Calculated properties

## spinel CdCr2Se4 (Fd-3m), at 600 K
r2SCAN results
frequency below which heat is carried (50%): 39 cm-1
frequency below which heat is carried (90%): 108 cm-1

## NbNiIn (F-43m, no. 216), at a temperature of 600 K
r2SCAN results
frequency below which heat is carried (50%): 79 cm-1
frequency below which heat is carried (90%): 173 cm-1

## CaAlH5 (P2_1/c, no. 14), at a temperature of 600 K
r2SCAN results
frequency below which heat is carried (50%): 80 cm-1
frequency below which heat is carried (90%): 159 cm-1

## MgNi2O4 (I4_1/a, no. 88), at a temperature of 300 K
r2SCAN+U results
frequency below which heat is carried (50%): 88 cm-1
frequency below which heat is carried (90%): 207 cm-1

## Sc2TiO5 (Cmc2_1, no. 36), at a temperature of 600 K
r2SCAN results
frequency below which heat is carried (50%): 79 cm-1
frequency below which heat is carried (90%): 293 cm-1

## D1a WNi4, at a temperature of 300 K
r2SCAN results
frequency below which heat is carried (50%): 99 cm-1
frequency below which heat is carried (90%): 213 cm-1

## HoSI (Pmmn), at 600 K
r2SCAN+rVV10 results
frequency below which heat is carried (50%): 56 cm-1
frequency below which heat is carried (90%): 236 cm-1

## LiTaTeO6 (R3, no. 146), at a temperature of 600 K
r2SCAN results
frequency below which heat is carried (50%): 87 cm-1
frequency below which heat is carried (90%): 148 cm-1

## NdZnPO (R-3m, no. 166), at a temperature of 600 K
r2SCAN results
frequency below which heat is carried (50%): 52 cm-1
frequency below which heat is carried (90%): 120 cm-1

## Ag2Al2TeS3 (C2, no. 5), at a temperature of 300 K
r2SCAN results
frequency below which heat is carried (50%): 30 cm-1
frequency below which heat is carried (90%): 287 cm-1

## Ag2Mn(BO3)2 (R-3, no. 148), at a temperature of 600 K
r2SCAN+U results
frequency below which heat is carried (50%): 70 cm-1
frequency below which heat is carried (90%): 417 cm-1

## CsCuS (Cmcm), at 300 K
r2SCAN+rVV10 results
frequency below which heat is carried (50%): 29 cm-1
frequency below which heat is carried (90%): 263 cm-1

## CdAl2SeS3 (P1), at 600 K
r2SCAN results
frequency below which heat is carried (50%): 32 cm-1
frequency below which heat is carried (90%): 73 cm-1

## Sr2TiO(PO4)2 (Cc), at 600 K
r2SCAN results
frequency below which heat is carried (50%): 86 cm-1
frequency below which heat is carried (90%): 712 cm-1

## InGa7O12 (P-1, no. 2), at a temperature of 600 K
r2SCAN results
frequency below which heat is carried (50%): 64 cm-1
frequency below which heat is carried (90%): 189 cm-1

## K2Sn2Se5 (C2/c, no. 15), at a temperature of 300 K
r2SCAN+rVV10 results
frequency below which heat is carried (50%): 23 cm-1
frequency below which heat is carried (90%): 80 cm-1

## SrNi(SO4)2 (R-3), at 300 K
r2SCAN+U results
frequency below which heat is carried (50%): 66 cm-1
frequency below which heat is carried (90%): 198 cm-1

## orthorhombic perovskite TmFeO3, at a temperature of 300 K
r2SCAN+U results
frequency below which heat is carried (50%): 59 cm-1
frequency below which heat is carried (90%): 248 cm-1

## huntite-type YAl3(BO3)4, at a temperature of 300 K
r2SCAN results
frequency below which heat is carried (50%): 110 cm-1
frequency below which heat is carried (90%): 295 cm-1

## CuHPO4 (R-3, no. 148), at a temperature of 300 K
r2SCAN results
frequency below which heat is carried (50%): 42 cm-1
frequency below which heat is carried (90%): 109 cm-1

## Gd5Y3O12 (I2_12_12_1, no. 24), at a temperature of 300 K
r2SCAN results
frequency below which heat is carried (50%): 47 cm-1
frequency below which heat is carried (90%): 93 cm-1

## Sr3Lu4O9 (R3, no. 146), at a temperature of 600 K
r2SCAN results
frequency below which heat is carried (50%): 50 cm-1
frequency below which heat is carried (90%): 123 cm-1

## Sr2MnSn2O8 (C2/m), at 300 K
r2SCAN+U results
frequency below which heat is carried (50%): 56 cm-1
frequency below which heat is carried (90%): 135 cm-1

## Zn3BeS4 (R3m), at 600 K
r2SCAN results
frequency below which heat is carried (50%): 55 cm-1
frequency below which heat is carried (90%): 132 cm-1